DFT results

Crystal  Space group  Theory  Remark  net spin moment [Bohr magnetons per atom]
L12 PdCu3  -  DFT (r2SCAN)  -  0.00
HgCrTeO6  P312  DFT (r2SCAN)  -  0.22
Hf3SiO8  I-42m  r2SCAN+rVV10  -  0.00
intermetallic SrZnBi2  I4/mmm  r2SCAN+rVV10  -  0.00
Sr3In2P4 (strontium indium phosphide)  Pnnm  DFT (r2SCAN)  -  0.00
Ba3SrO4 (barium strontium oxide)  Pm-3m  r2SCANh  -  0.00
Ba3Au4Ge4 (barium gold germanide)  Immm  DFT (r2SCAN)  -  0.00
CaCu2S2 (calcium copper sulfide)  P-3m1  DFT (r2SCAN)  -  0.00
Cd5OS4  Cmc21  r2SCAN+rVV10  -  0.00
Mg2CdZn2Se5  Imm2  hybrid DFT (HSE06)  -  0.00
K2Pt3SnSe6 (potassium platinum tin selenide)  P-3m1  DFT (r2SCAN)  -  0.00
PrZnSbO  P4/nmm  hybrid DFT (HSE06)  4f moments left out  0.00
bilayer Ruddlesden-Popper Sr3Mo2O7  -  DFT (r2SCAN)  -  0.00
trigonal Cr2S3  -  DFT (r2SCAN)  the magnetic order is undecided  0.30
Li2SrGeTe4  I-42m  r2SCAN+rVV10  -  0.00
Pb3GeO8  Immm  DFT (r2SCAN)  -  0.00